DFT-PBEsol predicts that Fe4CoIn2 [R-3m] (-0.75% uniaxial strain along [0001]) has a magnetic moment of 1.44 μB/atom.

rMS-RPBEl predicts that Ni4Cr [I4/m] has a calculated band gap of 0.00 eV.